Computed values

According to r2SCAN meta-GGA, Al migration by the interstitial mechanism in diamond cubic Si (space group Fd-3m) (path: the lowest for long-range travel, charge +1) (remark: a rival form or path lies close; this method missed its lab check) has a volume of migration, defined as +∂E_m/∂p of 1.9 Å³, a strain derivative of the migration barrier for biaxial strain in the (001) plane (tensile positive), minimum over orientations of -17 meV/%, a rate of change of the diffusion barrier with equibiaxial tensile strain in the (001) plane, highest value over orientations of -13 meV/%, a smallest signed change in migration barrier per unit tensile strain over all orientations, uniaxial stress along [110] of -51 meV/% and a max. dE_m/dε over orientations (uniaxial stress ∥ [110], tensile ε > 0) of 35 meV/%.